TiCrSe2 (#164) / PBE / ΔEf -0.7 eV atom⁻¹
MnMoN2 (#187) / MACE-MPA-0 (machine-learned potential) (remark: not the ground state) / ΔEf -0.3 eV atom⁻¹
BaAl2SnO6 (#121) / SevenNet-l3i5 (machine-learned potential) / ΔEf -2.3 eV atom⁻¹
Sc6InN7 (#166) / r²SCAN (remark: doubtful: it includes the strain energy of another functional's geometry) / ΔEf -1.9 eV atom⁻¹